Calculated properties

adsorbed cyclo-C(CF<sub>3</sub>)CHC(CF<sub>3</sub>)OSiO on the (211) surface of rhodium was studied in optB88-vdW//rev-vdW-DF2 (remark: the same calculation in rev-vdW-DF2 missed its lab check), where its formation energy (against HF(g), CH4(g), H2O(g), SiH4(g) and H2(g)) equals 4.96 eV. Within optB88-vdW//rev-vdW-DF2, atomic H on O-precovered Mo(321) (10.8 O/nm²) (A = 1.11 nm²) (remark: the same calculation in rev-vdW-DF2 missed its lab check on clean surfaces) is found to have a formation energy (against H2(g)) of -0.79 eV and a change in adsorption energy from the clean surface (positive if weaker) of -0.03 eV. Within DD-PBE0, interstitial fluorine in low-density amorphous InGaZnO<sub>4</sub> (5.24 g/cm³) (site where it relaxes to a fluoride ion in the -1 charge state, F coordinated to Zn (1.94 Å) and Ga (2.02 Å), Fermi level at the CBM, relative to ½F<sub>2</sub>) (remark: a learned potential made the glass; not checked against measurements; one site in one model; includes a lasting rearrangement of the glass) is found to have a formation energy (charge -1) of -3.74 eV. Within HISS, amorphous indium gallium oxide (2:1 In:Ga) with one O replaced by F (O site, original bond lengths 1.85 Å (Ga), 2.07 Å (In), 2.11 Å (In), Fermi energy at the CBM, relative to ½F<sub>2</sub> and ½O<sub>2</sub>) (remark: a learned potential made the glass; not checked against measurements; one site in one model; may include the glass's own relaxation) is found to have a formation energy (charge +1) of -0.52 eV and a formation energy (charge -1) of 1.19 eV. NiCl adsorbed on Ni-terminated δ-Ni2Si(100) (axes b < a < c) was studied in RPBE//rev-vdW-DF2 (remark: the same calculation in rev-vdW-DF2 missed its lab check), where its formation energy (against Ni(s), HCl(g) and H2(g)) equals -1.02 eV. Within optB88-vdW//rev-vdW-DF2, AlHCp adsorbed on Al-terminated γ-TiAl(110) (remark: the same calculation in rev-vdW-DF2 missed its lab check) is found to have a formation energy (against Al(s), CH4(g) and H2(g)) of 4.47 eV. CCHCH<sub>2</sub>CCCHC/Ir(111) was studied in optB88-vdW//rev-vdW-DF2 (remark: the same calculation in rev-vdW-DF2 missed its lab check), where its formation energy (against CH4(g) and H2(g)) equals 7.23 eV. Within r2SCAN+rVV10//rev-vdW-DF2, Al(N(CH3)2) adsorbed on Al-terminated θ-CuAl2(001) (remark: the same calculation in rev-vdW-DF2 missed its lab check) is found to have a formation energy (against Al(s), CH4(g), NH3(g) and H2(g)) of 1.23 eV. a single N-for-O substitution in an amorphous oxide with cation composition In:Ga:Zn = 2:1:3 (at an O site originally bonded to Ga at 1.86 Å, Zn at 1.95 Å, Ga at 1.95 Å, Fermi level at the conduction band minimum, against ½N2 and ½O2) was studied in HISS (remark: a learned potential made the glass; not checked against measurements, and a related check on crystals missed; a single hole may be bound too weakly; one site in one model), where its formation energy (charge 0) equals 4.68 eV. Within rev-vdW-DF2, CH<sub>2</sub>CHCHC* on Si-terminated TiSi<sub>2</sub>(021) (C49 phase, cell with a < c < b) (remark: this method missed its lab check) is found to have a formation energy (against CH4(g) and H2(g)) of 3.83 eV. cyclo[CH2CH2CH2CHCHCH] adsorbed on Al-terminated RuAl(100) was studied in r2SCAN+rVV10//rev-vdW-DF2 (remark: the same calculation in rev-vdW-DF2 missed its lab check), where its formation energy (against CH4(g) and H2(g)) equals 5.28 eV. amorphous indium gallium oxide (1:1 In:Ga) with one O replaced by N (site-averaged, Fermi level at the conduction band minimum (n-type limit), ½N<sub>2</sub> and ½O<sub>2</sub> references) was studied in DFT (r2SCAN) (remark: a learned potential made the glass; not checked against measurements, and a related check on crystals missed), where its formation energy (charge +1) equals 5.20 eV and its formation energy (charge -1) equals 4.04 eV. Within DFT (r2SCAN), a-In-Zn-O (In:Zn = 1:2) containing an F_i defect (site of a threefold-coordinated fluoride anion at charge -1, F bound to Zn at 2.03 Å and In at 2.33 and 2.36 Å, E<sub>F</sub> at the bottom of the conduction band, with respect to ½F<sub>2</sub>) (remark: a learned potential made the glass; not checked against measurements; one site in one model) is found to have a formation energy (charge -1) of -2.85 eV. adsorbed SiH<sub>3</sub>SiH<sub>2</sub> on the silicon-terminated (111) surface of CoSi<sub>2</sub> already bearing 5.4 SiCl per square nanometer (A = 1.12 nm²) was studied in optB88-vdW//rev-vdW-DF2 (remark: the same calculation in rev-vdW-DF2 missed its lab check on clean surfaces), where its formation energy (against SiH4(g) and H2(g)) equals -0.80 eV. Within rev-vdW-DF2, CHNH adsorbed on Ni/Si-terminated NiSi(010) (axes b < a < c) (remark: this method missed its lab check) is found to have a formation energy (against CH4(g), NH3(g) and H2(g)) of 0.70 eV. Within HISS, interstitial O in amorphous In-Zn oxide (In:Zn = 1:1) (at a site where it rests at charge 0 as a peroxide ion, with O bonded to In at 2.16 Å, In at 2.16 Å, and O bonded to Zn at 2.01 Å, In at 2.23 Å, Fermi level at the conduction band minimum, against ½O2) (remark: a learned potential made the glass; not checked against measurements, and a related check on crystals missed; one site in one model) is found to have a formation energy (charge 0) of 0.56 eV and a formation energy (charge -2) of -1.12 eV. amorphous indium zinc oxide (2:1 In:Zn) with one O replaced by F (fourfold O site in the pristine host with Zn at 2.09 Å and In at 2.15, 2.17 and 2.21 Å, E<sub>F</sub> = E<sub>C</sub>, ½F<sub>2</sub> and ½O<sub>2</sub> as references) was studied in DFT (r2SCAN) (remark: a learned potential made the glass; not checked against measurements; one site in one model), where its formation energy (charge +1) equals -1.55 eV. Within rev-vdW-DF2, Ti(HN(CH3)2)Cp(NH) adsorbed on N/Ti-terminated TiN(100) (remark: this method missed its lab check) is found to have a formation energy (against Ti(s), CH4(g), NH3(g) and H2(g)) of 4.56 eV. Ru self-adatom on hcp Ru(11-21) (unreconstructed) was studied in DFT (PBEsol) (remark: not checked against measurements; this ideal face wouldn't be stable in equilibrium), where its formation energy (against the bulk) equals 0.12 eV. Within rev-vdW-DF2, Mo(NH)(CO) adsorbed on Mo/N-terminated β-Mo2N(001) (remark: this method missed its lab check) is found to have a formation energy (against Mo(s), CH4(g), H2O(g), NH3(g) and H2(g)) of 1.39 eV. Within DFT (r2SCAN), a single N-for-O substitution in an amorphous oxide with cation composition In:Ga:Zn = 2:3:1 (O site, d(O–Ga) = 1.84, 1.85 Å and d(O–In) = 2.16 Å in the pristine structure, E<sub>F</sub> = E<sub>CBM</sub>, chemical potentials from ½N<sub>2</sub> and ½O<sub>2</sub>) (remark: a learned potential made the glass; not checked against measurements, and a related check on crystals missed; one site in one model) is found to have a formation energy (charge -1) of 3.88 eV. Within DFT (r2SCAN), a-In-Ga-O (In:Ga = 1:2) containing an O_i defect (peroxo site, q = 0 geometry: d(O–Ga) = 1.83 Å, d(O–In) = 2.26 Å, d(O′–In) = 2.14 and 2.45 Å, E<sub>F</sub> = E<sub>C</sub>, vs. ½O<sub>2</sub>) (remark: a learned potential made the glass; not checked against measurements, and a related check on crystals missed; one site in one model; includes a lasting rearrangement of the glass) is found to have a formation energy (charge -2) of -1.27 eV. Within DFT (r2SCAN), a single F-for-O substitution in an amorphous oxide with cation composition In:Ga:Zn = 2:1:2 (fourfold O site in the pristine host with Ga at 1.90 Å and Zn at 2.05, 2.05 and 2.05 Å, E<sub>F</sub> = E<sub>C</sub>, ½F<sub>2</sub> and ½O<sub>2</sub> as references) (remark: a learned potential made the glass; not checked against measurements; one site in one model) is found to have a formation energy (charge +1) of -1.26 eV. N_O in a-Ga<sub>2</sub>O<sub>3</sub> (O site originally coordinated by three Ga at 1.83, 1.90 and 1.93 Å, Fermi level at the CBM, relative to ½N<sub>2</sub> and ½O<sub>2</sub>) was studied in DFT (r2SCAN) (remark: a learned potential made the glass; not checked against measurements, and a related check on crystals missed; one site in one model), where its formation energy (charge +1) equals 6.13 eV and its formation energy (charge -1) equals 3.46 eV. Within optB88-vdW//rev-vdW-DF2, H adsorbed on the Co/Si-terminated CoSi(100) surface with 12.8 preadsorbed Si atoms per nm² (A = 1.17 nm²) (remark: the same calculation in rev-vdW-DF2 missed its lab check on clean surfaces; the surface itself rearranges) is found to have a formation energy (against H2(g)) of -0.28 eV and a change in adsorption energy from the clean surface (positive if weaker) of -0.09 eV. Within optB88-vdW//rev-vdW-DF2, Ir(Me-amd)(CO) adsorbed on Si-terminated IrSi(011) (axes b < a < c) (Me-amd: N,N'-dimethylacetamidinate) (remark: the same calculation in rev-vdW-DF2 missed its lab check) is found to have a formation energy (against Ir(s), CH4(g), NH3(g), H2O(g) and H2(g)) of 3.76 eV. Within r2SCAN+rVV10//rev-vdW-DF2, WBr adsorbate on the silicon-terminated (112) face of tetragonal-phase WSi<sub>2</sub> (remark: the same calculation in rev-vdW-DF2 missed its lab check) is found to have a formation energy (against W(s), HBr(g) and H2(g)) of -1.26 eV. Within hybrid DFT (HSE06), two H trapped at one O vacancy in amorphous In–Zn–O with an In:Zn cation ratio of 1:5 (site-averaged, Fermi level at the conduction band minimum (n-type limit), ½O<sub>2</sub> and ½H<sub>2</sub> references) (remark: a learned potential made the glass; not checked against measurements) is found to have a formation energy (charge +2) of 2.22 eV and a formation energy (charge 0) of 3.30 eV. Within rev-vdW-DF2, Al(N(CH3)2) adsorbed on Al-terminated Al3Ta(110) (remark: this method missed its lab check) is found to have a formation energy (against Al(s), CH4(g), NH3(g) and H2(g)) of 1.22 eV. Within RPBE//rev-vdW-DF2, CoO(CH2CHCH2) adsorbed on Co(0001) (remark: the same calculation in rev-vdW-DF2 missed its lab check) is found to have a formation energy (against Co(s), CH4(g), H2O(g) and H2(g)) of 4.23 eV. Within hybrid DFT (HSE06), F on O's site in amorphous In-Ga oxide (In:Ga = 3:1) (at an O site originally bonded to Ga at 1.93 Å, In at 2.14 Å, In at 2.16 Å, In at 2.27 Å, Fermi level at the conduction band minimum, against ½F2 and ½O2) (remark: a learned potential made the glass; not checked against measurements; one site in one model) is found to have a formation energy (charge +1) of -0.83 eV and a formation energy (charge -1) of 1.58 eV. interstitial H near the interface of Al2O3 on GaN(0001) (0.6 Å into the amorphous Al2O3 from interface 1, the Ga face, (0001), of GaN against Al2O3, bonded to 1 O at charge +1, bonded to 1 Al at charge -1, Fermi level at the VBM of GaN, against H2 molecules) was studied in HISS (remark: one site in one model; its depth differs with its charge; not checked against measurements), where its formation energy (charge +1) equals -2.62 eV and its formation energy (charge -1) equals 4.25 eV.